Simulation summary

Crystal	Symmetry	Theory	Result
tetragonal Ga7CuBa2	P-4m2	DFT (r2SCAN)	EFG Vzz (Ba) -3.80 ×10²¹ V/m²; quadrupole asymmetry parameter for barium 0.77; magnitude of the Ba quadrupole coupling constant 21.7 MHz; frequency of the uppermost Ba NQR line 11.9 MHz; EFG Vzz (Cu) -1.59 ×10²¹ V/m²; quadrupole asymmetry parameter for copper 0.00
CuSb2	P-3m1	r²SCAN+rVV10	ε1 at 633 nm -30; imaginary part of the dielectric function at 633 nm 27
Pd2Al13	P-1	DFT (r2SCAN)	maximum ρλ over the transport axes 13.1 ×10⁻¹⁶ Ω m²
orthorhombic GaAgLa	Imm2	DFT (r2SCAN)	La 5d projected DOS at the Fermi level (states/eV per La atom) 0.77; La 4f projected DOS at the Fermi level (states/eV per La atom) 0.067; Ag 4d projected DOS at the Fermi level (states/eV per Ag atom) 0.036; Ga 4s projected DOS at the Fermi level (states/eV per Ga atom) 0.016; Ga 4p projected DOS at the Fermi level (states/eV per Ga atom) 0.25
hexagonal GaZnZr	P63/mmc	DFT (r2SCAN)	unscreened Drude plasma frequency ħω_p 3.99 eV; lowest of the three principal unscreened plasma energies 2.99 eV; energy of the lowest-lying plasmon 15.87 eV; solar absorptance of an opaque sample 49 %; visible transmittance T_vis at a film thickness of 10 nm 26 %; width of the hyperbolic frequency range 0.00 eV
triclinic VTi2ScO6	P1	r²SCAN+U	formation energy per atom -3.2 eV/atom
rhombohedral Y4N3S	R-3m	DFT (r2SCAN)	dip position in the reflection spectrum 610 nm; reflectance R(λ_dip) 4 %
Sn6Te3Se2S	C2/m	r²SCAN+rVV10	Sn 5s PDOS per atom integrated over occupied states 1.9; occupied Sn 5s band center relative to the Fermi level -6.59 eV; Sn 5p PDOS per atom integrated over occupied states 1.8; Te 5s PDOS per atom integrated over occupied states 1.8; occupied Te 5s band center relative to the Fermi level -11.89 eV; Te 5p PDOS per atom integrated over occupied states 4.3
RbAuScTe3	P21/m	r²SCAN+rVV10	EFG Vzz (Rb) -2.18 ×10²¹ V/m²; quadrupole asymmetry parameter for rubidium 0.22; magnitude of the Rb quadrupole coupling constant 7.03 MHz; frequency of the uppermost Rb NQR line 3.54 MHz; EFG Vzz (Sc) -1.81 ×10²¹ V/m²; quadrupole asymmetry parameter for scandium 0.66
tetragonal Al5Fe3	P4/mmm	DFT (r2SCAN)	dNN(Fe–Al) 2.44 Å
MgCoO3	P-1	r²SCAN + SOC	magnetocrystalline anisotropy energy per unit volume 0.71 MJ/m³; magnetocrystalline anisotropy (MCA) 0.21 meV per magnetic atom
rhombohedral InSc3Li4S8	R-3m	DFT (r2SCAN)	average Bader volume of Li 3.8 Å^3; average Bader volume of Sc 10.0 Å^3; average Bader volume of In 14.4 Å^3; average Bader volume of S 28.9 Å^3